DFT results

r²SCAN ΔSCF on r²SCAN+rVV10 geometries gives a C atom (in C3H5O2; bonded to 3 H and C) of reacted EtCOOH (split into C3H5O2 (on Ta) and H (on Ta)) on clean, distorted cubic TaN(100) surface (adsorption density 0.65 nm⁻²) (remark: not checked against measurements; the thin slab distorts; the surface is metastable, as it has a lower form; the slab is probably too thin, so it may be 0.4 eV off; other products may be lower; the hole is probably overscreened in this small cell; a charge-transfer final state, so the main line may lie higher) a ΔEB(C 1s) relative to C bonded to 3 H and C in C2H5COOH(g), after adding the adsorbate-free surface's work function Φ of -1.29 eV and a final-state (screening) part of the C 1s shift (relative to C bonded to 3 H and C in gaseous EtCOOH, after adding the adsorbate-free surface's work function) of -1.26 eV.
DFT (r2SCAN) gives the complex formed by H in an interstitial position and Si-site Al in α-quartz silica (charge 0, C1 symmetry, atom: the defect's H, with 1 O as neighbours) a H···O distance to the nearest acceptor that the O–H bond points toward of 2.19 angstrom, a R(O···O) to the nearest acceptor faced by the O–H group of 3.17 angstrom and a ∠O–H···O (nearest acceptor faced by O–H) of 177 °.
r²SCAN-D4/SMD//B3LYP-D4 with no outer waters and a literature proton hydration energy predicts that the dissociation of [Cu(OH)(H2O)5]⁺ into [Cu(OH)2(H2O)3], H2O and H⁺ in water (remark: the same calculation in ωB97M-V/SMD missed its lab check; the method's mean absolute error on like measurements is 4.0 log units) has a dissociation constant (pKa, 25 °C) of 8.5.
r²SCAN-D4//ωB97X-D3(BJ) gives the reaction ZrF4(NH3)(g) + e⁻ → ZrF3(NH3)⁺(g) + F(g) + 2e⁻ (remark: not checked against measurements) a thermodynamic threshold energy at 0 K of 12.73 eV.
DFT (r2SCAN) gives an O atom (bonded to 2 In and 3 Zn at 2.06 to 2.23 Å) in amorphous In-Zn mixed oxide with a molar In-to-Zn ratio of 1:3 (no defects, quench #2) (remark: such values missed their lab check; a learned potential made the glass) a ¹⁷O quadrupole coupling C_Q (eQV_zz/h) of -1.51 MHz and a η (EFG) of 0.76.
B3LYP-D4/C-PCM gives the second intermediate in the aqueous cleavage of the Si-N bond of SiF3-NHSiH3 (a cluster model of silicon nitride) by water (helped by H2PO4⁻) (3 further explicit waters, etchant at 1 mol/L, associative path; at this point: adduct) a Si–N(leaving group) distance of 1.938 angstrom, a silicon–oxygen distance in the new bond of 1.648 angstrom and a ∠(new bond, bond to LG) of 86 °.
scalar-relativistic CCSD(T) gives an isolated pair of neutral Al and Hf atoms (lowest electronic state found, head-on collision, by centre-of-mass energy) (remark: not checked against measurements; lacks spin-orbit coupling, which matters here; less sure, as one determinant describes the pair poorly) a minimum interatomic separation R_min in a collision at 1 eV of 2.010 angstrom and a minimum interatomic separation R_min in a collision at 3 eV of 1.857 angstrom.
LDA on r²SCAN+rVV10 geometries predicts that a free-standing θ-Al2O3(100) slab (C2/m) with 4 cation layers (indices defined for lattice constants 11.8, 2.9, 5.6 Å, nothing adsorbed) (remark: not checked against measurements) has a surface energy (mean of both faces) of 0.91 J m⁻², an energy relative to the bulk α (corundum, R-3c) phase of 359.3 meV per cation, an energy of the crystal that it was cut from relative to the bulk α (corundum, R-3c) phase of 127.8 meV per cation and a magnitude of the vacuum-level step across the film of 0.00 eV.
r²SCAN+rVV10 gives the removal of one surface atom as NO(g) on initially clean TiN(100) with 1.4 nm⁻² of N replaced, each by 2 O (surface area of 0.71 nm² per cell) (remark: not checked against measurements; a rebuilt layer, which a real surface needn't reach; an upper bound) a removal energy of the most easily removed site found, with surface species providing any ligands of 7.99 eV.
ωB97M-V//r²SCAN+rVV10 gives the reaction SiH4(g) + H* → SiH3* + H2(g) (exchange with a surface group; the molecule's H atom bonds to the surface group's H atom, and the rest of the molecule stays on the surface) at a surface N atom on H-precovered GaN(000-1) (3/4 ML H, 1.05 nm² supercell) (remark: not checked against measurements) an energy of adsorption before reaction, with negative values for bound states of -0.47 eV, a net reaction energy including product desorption, from separated reactants to separated products of -0.31 eV, an energy change from separated reactants to products still adsorbed on the surface of -0.43 eV and a product desorption energy of 0.12 eV.
CCSD(T)//ωB97X-D3(BJ) predicts that the SiHCl2 + Cl⁺ + 2e⁻ channel in the electron ionization of gas-phase SiHCl3 (remark: not checked against measurements) has a thermodynamic threshold energy at 0 K of 17.63 eV.
r²SCAN+rVV10 gives a (111)-stacked superlattice of perovskite-structured SrTiO3 and CaTiO3 (alternating 2 and 2 cation planes, zero stress, space group P1) (remark: not checked against measurements) a mean distance between strontium and its coordinating neighbours of 2.665 angstrom, a smallest nearest-neighbor distance around Sr of 2.488 angstrom, a CN_eff(Sr) of 10.2, a maximum displacement d_max of Sr from its ideal site of 0.09 angstrom, a mean distance between calcium and its coordinating neighbours of 2.545 angstrom and a smallest nearest-neighbor distance around Ca of 2.376 angstrom.